Calculated properties

Within EAM (force field), Fe5Pt3Pd2 [#123] is found to have a volume of 13 Å³ per atom.